ZnGeTeO₆ [P312, no. 149] by DFT (PBE) => formation energy -1.23 eV/atom
NaYPdSn [F-43m] by r2SCAN meta-GGA => formation energy -0.64 eV/atom
NiGe₂S₂ [P2₁/c, no. 14] by r2SCAN meta-GGA => formation energy -0.31 eV/atom
BaSe₃ (barium triselenide) [P4̄2₁m, no. 113] by r2SCAN+rVV10 => formation energy -1.27 eV/atom